{"compound": "W2VSi2C5", "space_group": "P3m1", "method": "HSE06", "mean atomic volume [A^3/atom]": 11.4}
{"compound": "MgRh2Ta", "space_group": "P4/mmm, no. 123", "method": "PBEsol", "mean atomic volume [A^3/atom]": 15.3}